DFT results

Fr$_2$ZrI$_6$ [Fm-3m, cubic] by r²SCAN+rVV10 → field gradient Vzz (Fr) 0.00 ×10²¹ V/m², field gradient Vzz (Zr) 0.00 ×10²¹ V/m², field gradient Vzz (I) 19.7 ×10²¹ V/m², field gradient's asymmetry (I) 0.00, quadrupole coupling size (I) 327 MHz, highest NQR line (I) 98.1 MHz
Ti4CuAl3 [Pmma] by r2SCAN → field gradient Vzz (Cu) -4.67 ×10²¹ V/m², field gradient's asymmetry (Cu) 0.11, quadrupole coupling size (Cu) 24.9 MHz, highest NQR line (Cu) 12.5 MHz
BaY$_2$Ge$_3$O$_{10}$ [P2$_1$/m, monoclinic] by r2SCAN → bulk modulus 95 GPa
CuIn5Te8 [C2] by r²SCAN+rVV10 shifted to the HSE06 gap → refractive index at 589 nm (along b) 3.81, refractive index at 589 nm (at 26° from a) 3.85, refractive index at 589 nm (at 26° from c) 3.89
NiCr$_2$Ti$_3$(PO$_4$)$_6$ [P1, triclinic] by r²SCAN+U → electrons per atom (filled shells, P 3p) 1.0, band centre from the valence band top (filled shells, P 3p) -7.67 eV, electrons per atom (filled shells, O 2p) 5.0, band centre from the valence band top (filled shells, O 2p) -5.46 eV
CsKFeCl$_4$ [P2$_1$, monoclinic] by r²SCAN+U+rVV10 → distance to the next valence band of its spin 0.95 eV
CHKN$_2$ (potassium hydrogen cyanamide) [P2$_1$2$_1$2$_1$, orthorhombic] by r²SCAN+rVV10 → electrons per atom (filled shells, K 3p) 6.0, band centre from the valence band top (filled shells, K 3p) -12.20 eV, electrons per atom (filled shells, C 2p) 2.0, band centre from the valence band top (filled shells, C 2p) -4.31 eV, electrons per atom (filled shells, N 2p) 4.0, band centre from the valence band top (filled shells, N 2p) -2.95 eV
Rb3Er3PaS8 [R-3m] by r²SCAN+rVV10 → sizes of spin moments without 4f moments (with spin-orbit coupling, Pa) 0.87 μB
C$_{10}$H$_{10}$Br$_4$MnN$_2$ [C2/c, monoclinic] by r²SCAN+rVV10 → bulk modulus 24 GPa
ScMn$_2$ [Cmcm, orthorhombic] by r2SCAN → mean Bader basin volume (Sc) 12.2 Å³, mean Bader basin volume (Mn) 19.0 Å³
Ba2CdP2 [Cmc21] by r²SCAN+rVV10 → mean Bader basin volume (Ba) 28.7 Å³, mean Bader basin volume (Cd) 22.4 Å³, mean Bader basin volume (P) 35.7 Å³
Pm$_2$(CN$_2$)S$_2$ [C2/m, monoclinic] by r2SCAN (remark: 4f levels left out) → calculated least direct gap 3.17 eV